First-principles data

Calculations on the reaction C2H5* → C2H5(g) (desorption of a radical) at a surface Ga atom on otherwise adsorbate-free GaAs(110) surface (a neighbouring As bears nothing, 1.35 nm² cell) with r2SCAN+rVV10 yield a Ga-C interatomic distance before bond rupture of 1.98 angstrom.